Calculated properties

r²SCAN run on NbNiCuAl (F-43m), on the lattice of ZrNiCuAl finished: DOS within ~0.2 eV of EF = 0.548 states/eV per atom, Fermi-surface average of vF = 3.797 10⁵ m/s, maximum atom-resolved spin moment = 0.000 Bohr magnetons
SOGGA11 run on orthorhombic TiZr3N4 (Pmmm) finished: DOS within ~0.2 eV of EF = 0.359 states/eV per atom